Calculated properties

| compound | case | theory | remark | result |
|---|---|---|---|---|
| a-InGaZnO (In:Ga:Zn = 2:1:3) | O atom (bonded to 2 In and 2 Zn; 2.93 Å from the defect) at an O vacancy holding one H (charge +1; as H on metal; the missing O was bonded to 1 In, 1 Ga and 1 Zn; nearest metals Zn at 1.9 Å, In at 2.2 Å, In at 3.0 Å, Zn at 3.1 Å and Zn at 3.1 Å) | HSE06 on r2SCAN geometries | such values missed their lab check; a learned potential made the glass; includes a lasting rearrangement of the glass | ¹⁷O quadrupole coupling constant (C_Q) 3.24 MHz |
| a-InGaZnO (In:Ga:Zn = 3:2:1) | O atom (bonded to 1 In and 2 Ga; 3.90 Å from the defect) at an O vacancy (charge +2; the missing O was bonded to 2 In, 1 Ga and 1 Zn; nearest metals In at 2.3 Å, In at 2.3 Å, Ga at 2.3 Å, Zn at 2.4 Å and Ga at 3.6 Å) | HSE06 on r2SCAN geometries | such values missed their lab check; a learned potential made the glass; includes a lasting rearrangement of the glass | ¹⁷O quadrupole coupling constant (C_Q) 4.73 MHz |
| a-InGaZnO (In:Ga:Zn = 1:2:1) | O atom (neighbours Zn at 1.94 Å (which has 4 O), Ga at 1.98 Å (5 O), Zn at 2.08 Å (4 O), Ga at 2.15 Å (5 O); 2.52 Å from the defect) at an O vacancy (charge +2; the missing O was bonded to 1 In and 2 Zn; nearest metals Zn at 2.0 Å, In at 2.0 Å, Zn at 2.1 Å, Ga at 3.5 Å and In at 3.7 Å) | LAK on r2SCAN geometries | such values missed their lab check; a learned potential made the glass; includes a lasting rearrangement of the glass | ¹⁷O quadrupole coupling constant (C_Q) 4.76 MHz; EFG asymmetry parameter η 0.24 |
| amorphous ternary oxide containing indium and gallium in a mole ratio of 1 to 5 | O atom (bonded to 3 Ga; 3.85 Å from the defect) at interstitial H (charge -1; as a hydroxyl; nearest metals Ga at 2.3 Å, Ga at 2.6 Å, In at 2.7 Å, Ga at 2.8 Å and Ga at 3.1 Å) | HSE06 on r2SCAN geometries | such values missed their lab check; a learned potential made the glass; metals trap two of the electrons, and in HSE06 such forms are almost never as stable as charge +1 | ¹⁷O quadrupole coupling constant (C_Q) 5.00 MHz |
| a-InGaZnO (In:Ga:Zn = 10:1:1) | O atom (neighbours In at 2.04 Å (which has 6 O), In at 2.12 Å (6 O), In at 2.13 Å (6 O); 3.47 Å from the defect) at an O vacancy holding one H (charge +1; as H on metal; the missing O was bonded to 4 In; nearest metals In at 2.0 Å, In at 2.5 Å, In at 2.6 Å, In at 3.4 Å and In at 4.2 Å) | LAK on r2SCAN geometries | such values missed their lab check; a learned potential made the glass | ¹⁷O quadrupole coupling constant (C_Q) 5.46 MHz; EFG asymmetry parameter η 0.39 |
| amorphous ternary oxide containing indium and zinc in a mole ratio of 1 to 1 | O atom (bonded to 3 In; 3.32 Å from the defect) at an O vacancy with one H 2.3 Å away (charge -1; as H on metal; the missing O was bonded to 1 In and 3 Zn; the metals nearest to the vacant site are In at 1.9 Å, Zn at 2.0 Å, Zn at 2.2 Å, Zn at 2.2 Å and In at 3.0 Å) | r²SCAN | such values missed their lab check; a learned potential made the glass; it may ionize in a larger cell; metals trap two of the electrons, and in HSE06 such forms are almost never as stable as charge +1 | ¹⁷O quadrupole coupling constant (C_Q) 2.79 MHz; EFG asymmetry parameter η 0.31 |
| amorphous ternary oxide containing indium and zinc in a mole ratio of 1 to 3 | O atom (bonded to 1 In and 3 Zn; 3.12 Å from the defect) at interstitial H (charge +1; as a hydroxyl; nearest metals Zn at 2.2 Å, Zn at 2.5 Å, In at 2.7 Å, In at 2.8 Å and Zn at 2.8 Å) | r²SCAN | such values missed their lab check; a learned potential made the glass | ¹⁷O quadrupole coupling constant (C_Q) 3.71 MHz; EFG asymmetry parameter η 0.67 |
| amorphous ternary oxide containing indium and zinc in a mole ratio of 2 to 1 | O atom (bonded to 3 In and 1 Zn at 1.93 to 2.55 Å), defect-free, melt-quenched sample 3 | r2SCAN with semicore states | such values missed their lab check; a learned potential made the glass | ¹⁷O quadrupole coupling constant (C_Q) 3.04 MHz |
| a-InGaZnO (In:Ga:Zn = 5:1:6) | O atom (bonded to 1 In and 3 Zn; 3.45 Å from the defect) at an O vacancy holding one H (charge -1; as H on metal; the missing O was bonded to 2 In and 1 Ga; nearest metals Ga at 1.6 Å, In at 1.7 Å, In at 2.4 Å, Zn at 3.3 Å and Zn at 3.7 Å) | LAK on r2SCAN geometries | such values missed their lab check; a learned potential made the glass; it may ionize in a larger cell; metals trap two of the electrons, and in HSE06 such forms are almost never as stable as charge +1 | ¹⁷O quadrupole coupling constant (C_Q) -3.03 MHz |
| amorphous Ga-Zn oxide (Ga:Zn = 2:1) | O atom (bonded to 3 Ga and 1 Zn; 3.79 Å from the defect) at interstitial H (charge -1; as H on metal; nearest metals Ga at 1.7 Å, Ga at 1.8 Å, Zn at 2.7 Å, Zn at 3.0 Å and Ga at 3.1 Å) | r²SCAN | such values missed their lab check; a learned potential made the glass; usually not the lowest form at this charge; the sign means little, as η is near 1 | ¹⁷O quadrupole coupling constant (C_Q) 3.86 MHz; EFG asymmetry parameter η 0.96 |
| amorphous ternary oxide containing gallium and zinc in a mole ratio of 1 to 5 | O atom (bonded to 1 Ga and 3 Zn at 1.91 to 2.04 Å), defect-free, melt-quenched sample 4 | r2SCAN with semicore states | such values missed their lab check; a learned potential made the glass | ¹⁷O quadrupole coupling constant (C_Q) 1.45 MHz |
| amorphous ternary oxide containing indium and gallium in a mole ratio of 1 to 2 | O atom (bonded to 4 Ga; 2.68 Å from the defect) at interstitial H (charge -1; as H on metal; nearest metals Ga at 1.6 Å, Ga at 1.8 Å, Ga at 2.9 Å, Ga at 3.1 Å and In at 3.2 Å) | HSE06 on r2SCAN geometries | such values missed their lab check; a learned potential made the glass; usually not the lowest form at this charge; includes a lasting rearrangement of the glass | ¹⁷O quadrupole coupling constant (C_Q) -2.61 MHz |